First-principles data

## CaMnO$_3$ [Pnma]
DFT-HSE06 results
total magnetic moment per atom: 0.0 μB per atom